DFT results

Zn2FeAl3O8 (R-3m); r²SCAN+U; ratio of bulk modulus to shear modulus 2.02; longitudinal sound velocity 8.38 km s⁻¹; transverse speed of sound 4.57 km s⁻¹; Debye sound velocity v$_D$ 5.10 km s⁻¹; θ$_D$ 711 K; κ$_{min}$ 2.1 W m⁻¹ K⁻¹